* gallium phosphide [P4_2/mnm, tetragonal], temperature: 300, bands: hse06, carriers: holes, doping: 19: r²SCAN's bands fitted to HSE06's (with spin-orbit coupling) band gap of the bands used, in HSE06 with spin-orbit coupling 1.83 eV
* ZnPd2S3 [I-4m2]: HSE06 calculated least direct gap 2.05 eV
* chalcopyrite AgTlS2, temperature: 300: HSE06 lattice thermal conductivity in its best direction at 300 K by the Boltzmann equation in HSE06 2.44 W/(m K), mean lattice thermal conductivity with one isotope of each element at 300 K by the Boltzmann equation in HSE06 2.24 W/(m K), share of the heat-carrying phonons' scattering that is by four-phonon collisions at 300 K by the Boltzmann equation in HSE06 39.0 %, free path beyond which half of the heat is carried at 300 K by the Boltzmann equation in HSE06 84.8 nm, lattice thermal conductivity along a at 300 K by the Boltzmann equation in HSE06 2.13 W/(m K), lattice thermal conductivity along b at 300 K by the Boltzmann equation in HSE06 2.13 W/(m K)
* Ca2OBr2 [Pnma, orthorhombic]: r2SCAN formation energy -2.66 eV/atom
* AgSi2P3 [Cmc2_1, orthorhombic]: r2SCAN bulk modulus 82 GPa
* Se8S [P2/c, monoclinic], temperature: 600, bands: hse06, carriers: holes, doping: 19: AMSET without the carriers' screening of phonons (r²SCAN's bands fitted to HSE06's, with spin-orbit coupling) mobility of holes at 600 K by AMSET 51 cm²/(V s), mobility of holes at 600 K by AMSET along the second-best axis 44 cm²/(V s), share of polar phonons in the pure crystal's scattering of holes at 600 K 67 %, rate at which polar phonons scatter holes in the pure crystal at 600 K 26.3 per ps, mobility with 10¹⁹ holes per cm³ at 600 K by AMSET 27 cm²/(V s), conductivity with 10¹⁹ holes per cm³ at 600 K by AMSET 44 S/cm
* Mg2CaSb2 [Fdd2, orthorhombic]: DD-r²SCANH with spin-orbit coupling excess of the least direct gap over the band gap by DD-r2SCANH 0.00 eV
* γ-MnS [P63mc], (11-20) surface: r²SCAN+rVV10 surface energy 0.74 J/m2
* LiIn2PTe2 [P3m1], temperature: 300: Boltzmann equation in PET-MAD, on a structure that the potential relaxed and DFT didn't share of the heat-carrying phonons' scattering that is by four-phonon collisions at 300 K by the Boltzmann equation in a learned potential 20.9 %, free path beyond which half of the heat is carried at 300 K by the Boltzmann equation in a learned potential 58.0 nm, lattice thermal conductivity along a at 300 K by the Boltzmann equation in a learned potential 6.30 W/(m K), lattice thermal conductivity along b at 300 K by the Boltzmann equation in a learned potential 6.30 W/(m K), lattice thermal conductivity along c at 300 K by the Boltzmann equation in a learned potential 1.99 W/(m K)
* Ta2W3Si10 [C2/m]: r2SCAN energy above competing phases 38 meV/atom, cohesive energy 6.10 eV/atom
* ScIrTe [Pnma]: r²SCAN+rVV10 formation energy -0.78 eV/atom
* MnNbB4 [P6/mmm, hexagonal]: r2SCAN bulk modulus 218 GPa